HSE06 predicts that orthorhombic AgYSrSTe$_2$ [Cmcm, No. 63] has an enthalpy of formation of -1.54 eV/atom. r²SCAN+rVV10 predicts that orthorhombic PbInClI$_2$ [Cmcm, No. 63] has an enthalpy of formation of -1.00 eV/atom.